Crystal, Case, Theory, Remark, Result
"NiSi(010) (clean surface, Pnma indexing, b = shortest axis)", "I atom (in I2Ti; bonded to Ti, and to Ni of the surface; one of 2 alike) of reacted TiI4 (split into I2Ti (on Ni and Si), I (on Si) and I (on Ni)), adsorbed at a surface density of 0.89 × 10¹⁴ per cm²", PBEsol ΔSCF on r2SCAN+rVV10 geometries, "not checked against measurements; the thin slab distorts; the surface is metastable, as it has a lower form; other products may be lower", "core-level I 3d5/2 binding-energy shift (relative to I bonded to Ti in gaseous titanium tetraiodide, after adding the adsorbate-free surface's work function) -2.18 eV"
clean (101)-oriented anatase-type TiO2 surface, "I atom (bonded to Hf) of intact adsorbed HfI4, adsorbed at a surface density of 0.86 × 10¹⁴ per cm²", PBEsol ΔSCF on r2SCAN+rVV10 geometries, not checked against measurements, I 3d5/2 BE shift (reference: I attached to Hf in HfI4 vapor) -2.50 eV
bare (111) face of Cu2O, "I atom (in H2ISi; bonded to Si, and to Cu of the surface) of reacted SiH2I2 (split into H2ISi (on Cu and O) and I (on Cu)), adsorbed at a surface density of 0.81 × 10¹⁴ per cm²", HSE06 ΔSCF on r2SCAN+rVV10 geometries, "not checked against measurements; another termination may be more stable; the surface is metastable, as it has a lower form; includes a rearrangement of the slab; other products may be lower", I 3d5/2 BE shift (reference: I attached to Si in SiH2I2 vapor) -0.81 eV